First-principles data

| Compound | Space group | Method | Density [g/cm³] | Energy above competing phases [meV/atom] | Cohesive energy [eV/atom] | observed |
|---|---|---|---|---|---|---|
| tetragonal BaSe3 (barium triselenide) | P-421m | r2SCAN+rVV10 | 5.51 | -43 | 3.85 | density = 5.52 g/cm³ (BaS3 type, X-ray powder diffraction) |